Q: What does PBEsol on HSE06 geometries give for N on O's site next to Y on Ge's site in α-quartz GeO2 (P3121) (charge 0, spin 1, about C1 symmetry, nucleus: Y with 5 O at 2.04 to 2.84 Å and 1 N at 2.56 Å, part of the defect, 2.56 Å from the atom with the most spin) (remark: the isotropic part lacks core polarization)?
A: The isotropic hyperfine constant a of yttrium-89 is 0.59 MHz and the ⁸⁹Y dipolar hyperfine coupling constant T (A∥ = A_iso + 2T) is -0.21 MHz.

Task: estimate the DFT (r2SCAN) result for As on Ga's site next to interstitial H in zinc-blende GaAs (F-43m) (charge -1, C3v symmetry, atom: the defect's H, with 1 As as neighbours).
Answer: largest principal self-force constant with all other atoms frozen 12.8 eV/Å², middle eigenvalue of the on-site force-constant matrix with all other atoms held fixed 2.28 eV/Å², lowest eigenvalue of the single-atom Hessian (all other atoms frozen) 2.27 eV/Å² and decrease in harmonic zero-point energy on replacing hydrogen with deuterium 62 meV

Q: What does DFT (PBEsol) give for the Mg solute atom at the (100) surface of cubic Cu (Fm-3m, no. 225) (Mg incorporated in the step-edge row by replacing one Cu, Mg–Mg spacing 7.6 Å along the step, steps running along [011] between 11.4 Å terraces on non-reconstructed vicinal (9 -1 1))?
A: The vertical position with respect to the bulk-terminated step edge (positive upward) is 0.28 Å, the lateral distance from the unrelaxed step edge (positive towards the lower terrace) is 0.05 Å and the shortest magnesium-copper distance is 2.61 Å.

Q: What does PBE0-D3(BJ)/SMD//B3LYP-D4 give for the acidic hydrolysis of Si(OH)3-OSi(NH2)3 (a SiON cluster model) at the Si-O bond by H3O⁺ in aqueous solution (3 additional explicit water molecules, 1 M etchant, associative mechanism) (remark: this method missed its lab check; the change with temperature is unreliable)?
A: The log10(k_Eyring/s⁻¹) per bond at 80 °C with 1 mol/L etchant is -2.4 and the log10(k_Eyring/s⁻¹) per bond at 160 °C with 1 mol/L etchant is 0.6.

Task: estimate the DFT (PBEsol) result for the band of the O-H stretch of weakly hydrogen-bonded OH bonded to Si (3 modes per cell) at the reacting site before the step La-O-H* + HfCl4 → La-O-HfCl3* + HCl (earlier: LaCp3 binds at O-H and loses Cp as CpH, then H2O replaces the grafted group's Cp with OH, releasing CpH (twice)) on SiO2(101) (α-cristobalite, 4.9 single silanols/nm²) (slab model with a cell area of 1.6 nm²) (remark: other bonds also changed, which the equation doesn't show).
Answer: avg. bond length (stretching bonds) 0.977 Å

Q: What does DD-PBE0 on HSE06 geometries give for substitutional chromium on the aluminum site (Cr_Al) in AlN (charge -1, spin 2, about C3v symmetry, nucleus: Al with 4 N at 1.83 to 1.91 Å, 3.12 Å from the atom with the most spin, mean of 6 alike)?
A: The ²⁷Al nuclear quadrupole coupling constant (NQCC) is -5.06 MHz and the spin-up minus spin-down electron count in the atom's Voronoi cell is 0.019 electrons.

Q: What does r2SCAN on HSE06 geometries give for a silicon–tantalum defect pair (Si_Hf–Ta_Hf) in ordered Hf0.5Zr0.5O2 (Pc, no. 7) (polar orthorhombic phase, Hf and Zr in alternate (001) planes, charge 0, spin 1/2, about C1 symmetry, nucleus: Si with 4 O at 1.64 to 1.69 Å, part of the defect, 4.16 Å from the atom with the most spin) (remark: this charge is never the stable one)?
A: The spin-up minus spin-down electron count in the atom's Voronoi cell is 0.000 electrons.

Task: estimate the DFT (PBEsol) result for randomly distributed B interstitials in cubic Al3Sc (Pm-3m, no. 221) (N_defects/N_sites = 12.0/100).
Answer: electronic density of states at the Fermi energy, N(E_F) 0.37 states/(eV atom)

Task: estimate the hybrid DFT (HSE06) result for a carbon–tantalum defect pair (C_O–Ta_Hf) in polar orthorhombic HfO2 (Pca21, no. 29) (S = 1/2 center of charge 0 and roughly C1 symmetry, on the O site coordinated by 3 Hf at 2.10 Å on average) (remark: this charge is never the stable one; the electron may be partly the host's own).
Answer: combined contribution of all carbon atoms to the net spin magnetisation 0.67 electrons, combined contribution of all hafnium atoms to the net spin magnetisation 0.02 electrons, combined contribution of all oxygen atoms to the net spin magnetisation 0.23 electrons and combined contribution of all tantalum atoms to the net spin magnetisation 0.08 electrons

Q: What does HSE06-D3(BJ)//r2SCAN+rVV10 give for the etch step (*N)SiF3 + HF(g) + HF(g) → *NH + HF(g) + SiF4(g) (HF breaking the last Si-N back bond, with a second HF as the proton's relay; once the site has reacted with 2 HF) on amorphous Si3N4 with 4.3 NH2 and 4.3 NH per nm² (one Si at the site coordinated before the step to F at 1.58, 1.58 and 1.58 Å and N at 1.67 Å, 1.16 nm² simulation cell) (remark: r2SCAN+rVV10 missed its lab check on barriers; a higher saddle may lie on the way; its edge-sharing tetrahedra may be unusually reactive; one patch of a glass that a learned potential made; one site of one small amorphous model; the surface is metastable, as it has a lower form)?
A: The reaction barrier with respect to the adsorbed reactant is 1.52 eV, the E_TS − E_separated reactants is -0.10 eV, the barrier for the reverse step, starting from the adsorbed products is 0.87 eV and the overall barrier including desorption (largest rise from any state to a later one) is 1.61 eV.

Q: What does PBEsol on r2SCAN+rVV10 geometries give for a short-circuited RuO2(100)/Hf0.5Zr0.5O2(001)/RuO2(100) capacitor with a polar Pca2_1 film and O-terminated electrodes (8 cation planes thick, ordered alloy, rutile RuO2 strained to fit the film, abrupt single-domain model, polarization counted from cubic fluorite, with 1/2 H added for each outermost cation at its top interface, polarized toward the top interface) (remark: not checked against measurements; an electrode reconstructed; sensitive to spin; sensitive to spin in the reference capacitor; the reference film became distorted at an interface)?
A: The change in conduction band offset at the top electrode relative to the stoichiometric interface is 0.11 eV.

Task: estimate the optB86b-vdW on r2SCAN geometries result for Os migration by the vacancy mechanism in CuAl2 (I4/mcm) (on Al's site, paired with a vacancy of Al) (remark: the same calculation in r2SCAN missed its lab check).
Answer: diffusion activation energy at constant vacancy concentration 0.78 eV

Q: What does DFT (r2SCAN) give for a Ga atom (neighbours O at 1.85, 1.85 and 1.87 Å; H at 1.54 Å; nearest metal Ga at 3.04 Å; 1.54 Å from the defect) at an O vacancy holding one H (charge -1; as H on metal; the missing O was bonded to 1 In and 2 Ga; nearest metals Ga at 1.6 Å, Ga at 2.0 Å, In at 2.2 Å, Ga at 3.3 Å and Ga at 3.3 Å) in amorphous In-Ga oxide (In:Ga = 1:5) (remark: not checked against measurements; a learned potential made the glass; metals trap two of the electrons, and in HSE06 such forms are almost never as stable as charge +1; without the cell's charged background, about 0.2 eV higher per unit of positive charge; with the core hole its sign may differ)?
A: The ΔE_B(Ga 1s, initial state) with respect to the pristine-film Ga average is -0.39 eV and the defect-induced initial-state shift in the Ga 1s binding energy of the same atom is -0.16 eV.

Task: estimate the r2SCAN+rVV10 result for a 3-atom Zn cluster on monolayer MoSe2 (lowest heaped or upright form) (remark: the heaped form may be barely stable, or a saddle).
Answer: shortest Zn-Zn distance in the cluster 2.56 Å, min. distance to a surface selenium atom 2.78 Å, net Bader charge of the cluster 0.36 e, net spin magnetisation of the cluster by Hirshfeld partitioning 0.0 μB and energy to detach the cluster from the support with its shape held frozen (positive if bound) 0.54 eV

Q: What does ωB97X-D3(BJ) give for gaseous Nb(O)HEt2⁺ (doublet, rearranged, cation of: diethylhydridooxoniobium)?
A: The zero-point energy is 3.904 eV.

Q: What does LAK ΔSCF on r2SCAN geometries give for a random atom in amorphous oxide of In and Zn in the atomic ratio 1:3 (pristine) (remark: not checked against measurements; a learned potential made the glass)?
A: The In 3d XPS binding-energy shift from the element's mean in the defect-free film (14-site average) is 0.02 eV, the lowest of 14 site-resolved indium 3d binding-energy shifts, with the indium mean in the defect-free film taken as zero is -0.29 eV, the In 3d core-level binding energy shift relative to the In average in the defect-free film (maximum over 14 sites) is 0.43 eV, the 1-standard-deviation spread of the In 3d XPS chemical shift over 14 sites is 0.20 eV, the average In 3d chemical shift for indium bonded to 5 O (5 sites, relative to the mean indium binding energy in the defect-free film) is -0.04 eV and the average In 3d chemical shift for indium bonded to 6 O (9 sites, relative to the mean indium binding energy in the defect-free film) is 0.06 eV.

Q: What does PBEsol on HSE06 geometries give for substitutional mercury on the gallium site (Hg_Ga) in GaN (charge 0, spin 1/2, about Cs symmetry, nucleus: Ga with 4 N at 1.94 to 1.95 Å, 1.95 Å from the atom with the most spin)?
A: The nuclear quadrupole coupling constant (NQCC) of gallium-69 is 8.91 MHz and the spin-up minus spin-down electron count in the atom's Voronoi cell is 0.000 electrons.

Task: estimate the RPBE result for Ti substituting for Cu at the coincidence interface of Al-terminated θ-CuAl2(001) with Ti(0001) (Γ = 1/1.08 atoms/nm², 3:15 interface supercell, twisted by 15°, Ti lattice strained 0.1% and -3.6%) (remark: the same calculation in r2SCAN missed its lab check; an idealized interface, with no sites tried inside the Ti; the partner has distorted; the interface was relaxed in a higher electronic state; may depend strongly on the coverage; the conductor would break within itself first; the fracture surfaces are metastable).
Answer: Rice-Wang change in cleavage work per impurity atom (negative when embrittling), impurity left on the CuAl2 side of the cleaved interface 0.80 eV

Task: estimate the harmonic transition-state theory on r2SCAN+rVV10//rev-vdW-DF2 result for the reaction cyclo[CH(SiH3)CHCHCHCH]* → (Cp)* + SiH3* on Si-terminated Mo5Si3(110) (remark: the same calculation in rev-vdW-DF2 missed its lab check on barriers; it probably has a faster way to split).
Answer: decadic logarithm of the forward rate coefficient in s⁻¹ at 200 °C 1.5, decadic logarithm of the forward rate coefficient in s⁻¹ at 300 °C 3.6, decadic logarithm of the forward rate coefficient in s⁻¹ at 400 °C 5.2, log10 k_b (s⁻¹ per site, unit coverages) at 300 °C 0.5 and reactive sticking coefficient at 300 °C (log10) 0.0

Task: estimate the DFT (r2SCAN) result for an O atom (bonded to 1 In, 1 Ga and 1 Zn; 3.59 Å from the defect) at interstitial H (charge +1; as a hydroxyl; nearest metals In at 2.6 Å, In at 2.7 Å, Ga at 2.7 Å, In at 2.8 Å and In at 3.0 Å) in In-Ga-Zn oxide (amorphous, 2:1:2 metal atomic ratio) (remark: not checked against measurements; a learned potential made the glass; without the cell's charged background, about 0.2 eV higher per unit of positive charge; with the core hole its sign may differ).
Answer: ΔE_B(O 1s, initial state) with respect to the pristine-film O average -0.14 eV and defect-induced initial-state shift in the O 1s binding energy of the same atom 0.13 eV

Q: What does r2SCAN+rVV10 give for (Zn, Ti) co-doped layered hexagonal AlN with 16.7% Zn and 16.7% Ti on the cation sites, layers held flat (in-plane lattice fixed to that of wurtzite (0001) at +3% biaxial strain, one Al32Zn8Ti8N48 special quasirandom structure)?
A: The Al effective coordination number is 4.1, the mean bond length at Al sites is 1.901 Å, the Zn effective coordination number is 4.1, the mean bond length at Zn sites is 2.012 Å, the Ti effective coordination number is 4.3 and the mean bond length at Ti sites is 1.946 Å.

Task: estimate the RPBE//rev-vdW-DF2 result for H/WSi2(112) (adatom, Si-terminated tetragonal substrate, preadsorbed Si at 9.6 nm⁻²) (periodic surface cell of 1.24 square nanometres) (remark: the same calculation in rev-vdW-DF2 missed its lab check on clean surfaces; the surface itself rearranges).
Answer: energy of formation from H2(g) -0.40 eV and change in adsorption energy relative to the clean surface (positive = weaker binding) 0.12 eV

Task: estimate the RPBE on rescaled r2SCAN geometries result for interstitial F in MoP (P-6m2) (under 1 bar each of HF and H2, if no compound forms) (remark: not checked against measurements).
Answer: log10 of the equilibrium concentration of dissolved F in atoms per host atom at 100 °C -59.7, log10 of the equilibrium concentration of dissolved F in atoms per host atom at 400 °C -35.4 and log10 of the equilibrium concentration of dissolved F in atoms per host atom at 800 °C -24.1

Task: estimate the DFT (r2SCAN) result for an O atom (bonded to 2 In and 2 Zn; 3.08 Å from the defect) at an O vacancy holding two H (charge +2; as one H on metal and a hydroxyl; the missing O was bonded to 1 In, 1 Ga and 2 Zn; nearest metals Ga at 1.9 Å, Zn at 2.0 Å, In at 2.6 Å, Ga at 3.3 Å and Zn at 3.5 Å) in In-Ga-Zn oxide (amorphous, 1:1:4 metal atomic ratio) (remark: not checked against measurements; a learned potential made the glass; the structure isn't a minimum in HSE06; without the cell's charged background, about 0.2 eV higher per unit of positive charge; with the core hole its sign may differ).
Answer: ΔE_B(O 1s, initial state) with respect to the pristine-film O average -0.02 eV and defect-induced initial-state shift in the O 1s binding energy of the same atom -0.01 eV

Q: What does r2SCAN + transition-state theory give for an O2 molecule at an interstitial site in amorphous InGaZnO with an In:Ga:Zn ratio of 1:3:6 (mean over sites next to voids) (remark: a learned potential made the glass; not checked against measurements; only 4 of 8 sites gave a value; it may sooner change its charge at most sites; a lower hop is often missed; one hop doesn't show how mobile it is)?
A: The log10 of the hop frequency (s⁻¹) of O2 over its lowest migration barrier at 100 °C, q = 0 is -12.4, the log10 of the hop frequency (s⁻¹) of O2 over its lowest migration barrier at 250 °C, q = 0 is -5.6 and the log10 of the hop frequency (s⁻¹) of O2 over its lowest migration barrier at 400 °C, q = 0 is -1.8.

Task: estimate the HSE06-D3(BJ)//r2SCAN+rVV10 result for the reaction Ga* + 3 F* + PMe3(g) → GaF3(PMe3)(g) at the added Ga atom (originally bonded to 6 F) on GaF3(01-12) plus one GaF3 unit (in-plane supercell area: 2.01 nm2) (remark: not checked against measurements).
Answer: overall reaction energy per atom removed 0.70 eV

Task: estimate the harmonic transition-state theory on optB88-vdW//rev-vdW-DF2 result for the reaction SiH3CH3* → CH3* + SiH3* on Si-terminated tetragonal MoSi2(112) precovered with 6.5 CH3 per nm² (1.24 nm² cell) (remark: the same calculation in rev-vdW-DF2 missed its lab check on clean surfaces' barriers; the surface itself rearranges; the layer rearranges into a lower form than its reference; the layer has a lower arrangement that the search missed; the barrier may be far too high, as the path may not begin at the reactant's lowest pose; counts from the reactant's rearranged layer; the top may be too high, as its layer is in a higher form than the reactant's; may include a further rebuilding of the surface).
Answer: decadic logarithm of the forward rate coefficient in s⁻¹ at 200 °C -22.1, decadic logarithm of the forward rate coefficient in s⁻¹ at 300 °C -16.4 and decadic logarithm of the forward rate coefficient in s⁻¹ at 400 °C -12.4

Task: estimate the DFT (PBEsol) result for I atom adsorption on the (0001) surface of hexagonal Ru (P63/mmc, no. 194) (A step (close-packed, square microfacet) on (01-19), unreconstructed, terraces averaging 10.5 Å between alternating A and B steps, 1 I/8.1 Å of step at the step, I–Ru coordination 2 (edge) + 2 (foot) + 1 (terrace)) (remark: converged only to about 0.04 eV).
Answer: WF shift vs. the pristine surface -0.14 eV

Q: What does r2SCAN ΔSCF give for a tungsten interstitial (W_i) in 4H-CSi (P63mc, no. 186) (4H polytype, charge +4, atom: C with 1 W at 1.87 Å and 3 Si at 1.89 to 2.06 Å, 1.9 Å from the defect) (remark: such values missed their lab check)?
A: The C 1s XPS chemical shift vs. the equivalent site in the defect-free crystal is 2.78 eV, the ΔE_B(C 1s) relative to the perfect-crystal C site average is 2.75 eV, the C 1s initial-state CLS vs. the equivalent site in defect-free bulk is 3.40 eV and the screening contribution to the C 1s binding-energy shift with respect to the corresponding site in the pristine crystal is -0.62 eV.

Task: estimate the RPBE on r2SCAN geometries result for chromium diffusion by exchange with a vacancy in cubic AlIr (Pm-3m, no. 221) (substitutional on the Ir site, paired with V_Ir) (remark: not checked against measurements; an upper bound; activation energies built on it missed their lab check).
Answer: 3D migration barrier 4.40 eV and highest transition-state energy among the impurity hops, referenced to the ground-state impurity–vacancy complex 2.57 eV

Q: What does hybrid DFT (HSE06) give for substitutional sulfur on the oxygen site (S_O) in beta-Ga2O3 (charge +1, spin 1/2, on the O site with 3 Ga at a mean 1.91 Å, about C1 symmetry, nucleus: Ga with 5 O at 1.92 to 2.12 Å and 1 S at 2.32 Å, 2.32 Å from the atom with the most spin) (remark: this charge is never the stable one; the isotropic part lacks core polarization)?
A: The smallest-magnitude principal value of the ⁶⁹Ga hyperfine tensor is -35.7 MHz, the intermediate-magnitude principal value of the ⁶⁹Ga hyperfine tensor is -36.5 MHz and the ⁶⁹Ga A-tensor eigenvalue of largest magnitude is -37.5 MHz.

Task: estimate the r2SCAN+rVV10//rev-vdW-DF2 result for Al(CH3)3* → Al(CH3)2* + CH3* on Al/Rh-terminated RhAl(110) with 15.8 Rh/nm² preadsorbed (periodic surface cell of 1.01 square nanometres) (remark: the same calculation in rev-vdW-DF2 missed its lab check on clean surfaces' barriers; a bond is so stretched that an adsorbate may be little more than its pieces; an adsorbed state may be short-lived; it may split as it lands; only an estimate, as no saddle converged; further bonds break past the saddle).
Answer: forward barrier E_a,fwd, referenced to the adsorbed reactant 0.14 eV